DFT results

Within HSE06 on r2SCAN geometries, a missing arsenic atom at the gallium-terminated core of the 90° Shockley partial in GaAs (F-43m) (Burgers vector 1/6⟨112⟩, line along ⟨110⟩, glide plane (111), core structure: glide set, with the double-period reconstruction, one defect per 16.0 Å of line) (remark: not checked against measurements; includes the potential of a charged line, which depends on the cell) is found to have a +1/-1 charge-state transition energy at the dislocation core, referenced to the bulk valence band edge of 1.00 eV.